At the r2SCAN level, Cr3Si-type AlMo3 shows an electronic DOS in a window of about ±0.2 eV centered on the Fermi energy of 0.432 states/eV per atom. According to SevenNet-0+D3(BJ) (machine-learned potential), Bi3SbTe6 [Pm] ((001) in-plane biaxial strain of +1.5%) has a volume per atom of 33.4 A^3/atom. According to LDA+SOC, BiScO3 [R3c] (-1% biaxial strain in the (0001) plane) has an effective mass of electrons of 0.83 m₀. According to LDA, GaInAsSb [P3m1] ((10-10) in-plane biaxial strain of +0.8%) has a cell length c of 7.118 Å, a density ρ of 5.687 g/cc, an average nearest-neighbour interatomic distance of 2.585 Å, a shortest bond length from In to its first coordination sphere of 2.615 Å, a maximum distance from In to its first-shell neighbors of 2.711 Å and a perpendicular strain ε_⊥ along the (10-10) normal of -0.651 %. At the revTPSS level, Ta3Hf2C5 [R-3m] (uniaxial [1-100] strain of -0.5%) shows an electronic DOS in a window of about ±0.2 eV centered on the Fermi energy of 0.249 states/eV per atom. According to rVV10, GeIn2S2Te2 [R3m] has an E_f of -0.16 eV atom⁻¹. According to MEAM (force field), PdCo [R-3m] (-0.75% biaxial strain in the (0001) plane) (remark: not the ground state) has an E_strained − E_unstrained of 1.491 meV atom⁻¹ and a mean in-plane normal stress in the tension-positive convention of -2.469 GPa. At the PBEsol level, SnZr2HfS8 [I-4] (at 1 GPa) shows a relative volume variation of -0.967 %. According to PBEsol, NiTi2TaSi4 [Pm] (remark: doubtful: it includes the strain energy of another functional's geometry) has an E_f of -0.56 eV atom⁻¹. In experiments on SnO2 (P42/mnm), the band gap is 3.6 eV (n-type). At the PBE level, SnO2 [P63/mmc] shows a theoretical electronic band gap of 0.70 eV. At the PBEsol level, IrLi [P-6m2] (+2.25% [0001]/[11-20] shear strain) shows an electronic DOS in a window of about ±0.2 eV centered on the Fermi energy of 0.635 states/eV per atom, an E_strained − E_unstrained of 0.571 meV atom⁻¹ and a shearing stress (τ) of 0.612 GPa. At the PBEsol level, ordered Ta0.5Nb0.5C [Pmm2] (remark: without LO-TO splitting) shows a top zone-centre optical mode of 571 1/cm. At the rSCAN level, PbSi3Ge4 [P3m1] shows an electronic DOS in a window of about ±0.2 eV centered on the Fermi energy of 0.078 states/eV per atom. At the PBE level, WBa3S6 [Fm-3m] shows a volume per atom of 29.5 A^3/atom. At the PBEsol level, LuScSi2O7 [C2] (-0.8% biaxial strain in the (010) plane) shows a volume per atom of 11.8 A^3/atom. According to MACE-MPA-0 (machine-learned potential), AuSbW2O8 [P2] has a volume per atom of 14.4 A^3/atom. According to SevenNet-l3i5 (machine-learned potential), CoCuIn2 [P4/mmm] (remark: not the ground state; doubtful: it relaxed to a cell whose proportions differ from the given one's by over 8%) has a lowest optical-branch frequency at the BZ center (negative for an imaginary mode) of 84.35 1/cm. According to LDA, MoZrN2 [C2/m] ((001) in-plane biaxial strain of +1.6%) (remark: doubtful: the average over energy may be far from the value at the Fermi level itself, and can even change the other way) has an electronic DOS in a window of about ±0.4 eV centered on the Fermi energy of 0.389 states/eV per atom. According to HSE06@PBE, ordered AlP0.5As0.5 [R3m] (uniaxial [0001] strain of +0.5%) has a theoretical electronic band gap of 2.04 eV. At the PBE+U level, Ni7Eu2GdB2 [P63/mmc] shows a magnetic moment per atom of 1.79 μ_B/atom. At the rSCAN level, ordered Ga0.5Al0.5N [Pmc21] shows a volume per atom of 10.9 A^3/atom. At the TPSS level, ordered Hf0.25Ti0.75Si2 [C222] (remark: doubtful: it includes the strain energy of another functional's geometry) shows an E_f of -0.59 eV atom⁻¹. According to PBE, NdYO3 [P3m1] (at 4 GPa) has a relative volume variation of -3.004 %. According to LDA, IrCoSi4 [R-3m] has an electronic DOS in a window of about ±0.2 eV centered on the Fermi energy of 0.346 states/eV per atom.